Calculated properties

crystal, system, functional, remark, result
"O-deficient site (V_O) with 2 F added, close to the a-HfO2/a-In3GaZn2O8 interface", 6.4 Å into the amorphous In3GaZn2O8 from interface 1, hybrid DFT (HSE06), one site in one model; a lower structure may be missing; not checked against measurements, "passivation energy with respect to molecular F2 for E_F at midgap of amorphous In3GaZn2O8 (exothermic < 0) -3.40 eV; energy of the passivation reaction with 2 HF that releases H2 (negative = exothermic), E_F at midgap of amorphous In3GaZn2O8 2.41 eV"
nitrogen substituting for oxygen together with added fluorine near the amorphous Al2O3/amorphous InGaZnO4 interface, 2.5 Å into the amorphous InGaZnO4 from interface 1, DFT (r2SCAN), one site in one model; includes a wider rearrangement of the stack; its depth differs with its charge; not checked against measurements, "passivation energy with respect to molecular F2 for E_F at midgap of amorphous InGaZnO4 (exothermic < 0) -2.71 eV; defect passivation energy using HF precursor, 1/2 H2 released, mid-gap Fermi level of amorphous InGaZnO4 (negative = energy released) 0.10 eV"
"O-deficient site (V_O) with 2 F added, close to the a-SiO2/a-InGaZnO4 interface", 1.2 Å into the amorphous InGaZnO4 from interface 2, DFT (r2SCAN), one site in one model; includes a wider rearrangement of the stack; a lower structure may be missing; not checked against measurements, "passivation energy with respect to molecular F2 for E_F at midgap of amorphous InGaZnO4 (exothermic < 0) -6.67 eV; energy of the passivation reaction with 2 HF that releases H2 (negative = exothermic), E_F at midgap of amorphous InGaZnO4 -1.03 eV"